Calculated properties

With PBEsol on r²SCAN geometries, we obtain for substitutional Cr on the Cu site at the (111) intrinsic stacking fault in cubic copper [Fm-3m, No. 225] (remark: not checked against measurements) a segregation energy at the site closest to the fault plane (negative = bound) of 0.001 eV.
Calculations on an O atom (bonded to 4 In; 3.43 Å from the defect) at an O vacancy (charge +2; the missing O was bonded to 4 In; nearest metals In at 2.0 Å, In at 2.4 Å, In at 2.5 Å, In at 2.7 Å and In at 3.2 Å) in a-In2O3 with LAK on r²SCAN geometries (remark: such values missed their lab check; a learned potential made the glass; includes a lasting rearrangement of the glass) yield a C_Q(¹⁷O) of -2.18 MHz.
Calculations on the reaction [C2H5O]* + MoF6 → F* + [C2H5O]MoF5 at a full inhibitor layer of ethanol (bound by EtOH + OH* → C2H5O* + H2O; 3.4 per nm²), less one molecule per cell, on amorphous SiO2 with 4.1×10¹⁴ OH/cm² (1.45 nm² cell, gas at 10 Pa) with transition-state theory on rev-vdW-DF2//r²SCAN+rVV10 (remark: not checked against measurements; one patch of a glass that a learned potential made; the slab has a lower form; with estimated vibrations) yield a base-10 logarithm of the unimolecular rate constant from the adsorbed state in s⁻¹ at 400 °C of 1.6.
Calculations on tetrakis(dimethylamido)hafnium adsorbed on a full inhibitor layer of acetylacetone (enol) (bound by Hacac + OH* → C5H7O2* + H2O; 3.3 per nm²), less one molecule per cell, on amorphous HfO2 with 6.7×10¹⁴ OH/cm² (1.19 nm² cell) with ωB97M-V//r²SCAN+rVV10 (remark: not checked against measurements; one patch of a glass that a learned potential made) yield an energy change on adsorption of the intact molecule (negative if bound) of -0.86 eV.
Calculations on a vacuum-separated Hf0.5Zr0.5O2 (010) slab containing 4 cation planes and constructed from the non-centrosymmetric orthorhombic structure (space group Pca2_1) (polar axis c, Hf and Zr in alternate planes, bare) with r²SCAN+rVV10 (remark: not checked against measurements) yield a surface stress component parallel to the 5.06 Å lattice vector (positive = tensile) of -2.44 N/m, an in-plane surface stress normal to the 5.06 Å lattice vector (positive = tensile) of 0.95 N/m and a magnitude of the surface shear stress along the 5.06 Å cell edge of 0.07 N/m.
Calculations on the reaction SiH3I* → SiH3* + I* on Si-terminated ZrSi2(021) (axes c < a < b) with harmonic transition-state theory on r²SCAN+rVV10//rev-vdW-DF2 (remark: the same calculation in rev-vdW-DF2 missed its lab check on barriers) yield a 200 °C forward rate constant, log10(k/s⁻¹) of 12.0, a 300 °C forward rate constant, log10(k/s⁻¹) of 12.0, a 400 °C forward rate constant, log10(k/s⁻¹) of 12.1, a common logarithm of the rate constant of the back reaction in s⁻¹ per site, at 300 °C and unit coverages of -5.1 and a log10 of the reaction probability per incident gas molecule at 300 °C of -0.2.
Calculations on Al on In's site in zinc-blende InP [F-43m] (neutral, 1e20 defects/cm³) with HSE06 (partly with r²SCAN force constants) + T-matrix and Boltzmann transport (remark: the same calculation in r2SCAN missed its lab check) yield an average inverse relaxation time for phonon-defect scattering at 0.5 THz (force-constant change ΔK only) of 0.0033 ns⁻¹, an average inverse relaxation time for phonon-defect scattering at 1 THz (force-constant change ΔK only) of 0.087 ns⁻¹, an average inverse relaxation time for phonon-defect scattering at 1.5 THz (force-constant change ΔK only) of 1.1 ns⁻¹, an average inverse relaxation time for phonon-defect scattering at 2 THz (force-constant change ΔK only) of 9.7 ns⁻¹ and an average inverse relaxation time for phonon-defect scattering at 3 THz (force-constant change ΔK only) of 31 ns⁻¹.
With r2SCAN, we obtain for amorphous Ru70Ta30 with one added Si atom (relaxed from the largest voids, mean over sites) (remark: not checked against measurements; a learned potential made the glass; other atoms move most in some hops) an E_sol at the saddle point of the easiest hop, referenced to bulk Si of -0.19 eV.
Calculations on the coincidence interface of tetragonal MoSi2(110) with Ta-terminated WC-type TaN(0001) (matched at 4:9 surface cells, rotated by 0.1°, TaN strained by 2.8% and 2.5%) with RPBE (remark: the same calculation in r2SCAN missed its lab check; an idealized interface) yield a work of adhesion, Wad of 4.01 J/m².
With DD-r²SCAN, we obtain for the germanium–vacancy pair moving on the silicon sublattice in silicon (path: the lowest for long-range travel, charge 0) (remark: a rival form or path lies close; the same calculation in r2SCAN missed its lab check) a lowest principal value of the elastic dipole difference, saddle point minus orientation-averaged ground state (positive = expansive) of -14.6 eV, an intermediate principal component of the activation elastic dipole, saddle point minus orientation-averaged ground state (positive if it expands the crystal) of 3.3 eV and a largest eigenvalue of ΔPij = Pij(saddle) − ⟨Pij(ground state)⟩ averaged over orientations (positive for lattice expansion) of 3.5 eV.
Calculations on the reaction O-H* + Ru(chd)(CO)3 → O-Ru(CO)3(chd·H)* (Ru(chd)(CO)3 = tricarbonyl(1,3-cyclohexadiene)ruthenium) on amorphous Ta2O5 with 4.7×10¹⁴ OH/cm² (1.27 nm² cell, gas at 10 Pa) with transition-state theory on r²SCAN+rVV10 (remark: this method missed its lab check on sticking probabilities; one patch of a glass that a learned potential made; the slab has a lower form; with estimated vibrations) yield an Arrhenius activation energy of the reaction from the adsorbed state at 250 °C of 1.35 eV, a log10 of the prefactor of the reaction from the adsorbed state in s⁻¹ at 250 °C of 11.6, a base-10 logarithm of the unimolecular rate constant from the adsorbed state in s⁻¹ at 250 °C of -1.5 and a log10 of the forward turnover frequency in s⁻¹ at 250 °C, neglecting the reverse reaction of -6.0.
With transition-state theory on r²SCAN+rVV10, we obtain for the reaction Ge-H* + MoO2Cl2 → Ge-Cl* + MoHO2Cl (ligand's swap with surface hydrogen) on H-terminated Ge(100)-(2×1) with one H per dimer atom (1.28 nm² cell) (remark: not checked against measurements; the products lie above the transition state) a log10 k_ads→TS (k in s⁻¹) at 300 °C of 4.6 and a log10 k_ads→TS (k in s⁻¹) at 400 °C of 5.8.
With PBEsol on HSE06 geometries, we obtain for a technetium dopant on a gallium site in monoclinic IGZO [P2/m, No. 10] (Ga and Zn ordered in rows, charge +3, spin 1/2, about Cs symmetry, nucleus: O with 1 Tc at 1.84 Å and 3 In at 2.34 to 2.38 Å, 1.84 Å from the atom with the most spin) an isotropic ¹⁷O HFCC of -1.40 MHz, a uniaxial hyperfine constant b of the oxygen-17 nucleus (A∥ = a + 2b) of -14.1 MHz, a quadrupolar coupling constant χ of oxygen-17 of 2.31 MHz and a N↑ − N↓ in the atom's Voronoi cell of 0.086 electrons.
Calculations on Mo(111) with adsorbed BHOC(CH3)(CHC(CH3)(O)) with rev-vdW-DF2 yield a maximum O-C bond length within the adsorbate of 1.46 Å and a longest C-C bond length in the adsorbate of 1.52 Å.
Calculations on an N atom (bonded to 2 C and Mo; N-C 1.45 to 1.46 Å, N-Mo 2.00 Å) of intact adsorbed Mo(NMe2)4 on Ru(0001), with a quarter layer of O in hcp hollows (2×2) (coverage 0.99 per nm²) with RPBE ΔSCF on r²SCAN+rVV10 geometries (remark: not checked against measurements; partly dissociated, with a bond stretched by over 18%) yield a core-level N 1s binding-energy shift (relative to N bonded to 2 C and Mo in gaseous Mo(NMe2)4, after adding the adsorbate-free surface's work function) of -0.16 eV.
With ωB97M-V//ωB97X-D3(BJ), we obtain for the gas-phase ion-pair formation e⁻ + ZnMe(SiCl3) → ZnMe⁺ + SiCl3⁻ + e⁻ (remark: not checked against measurements) a thermochemical threshold at 0 K of 7.38 eV.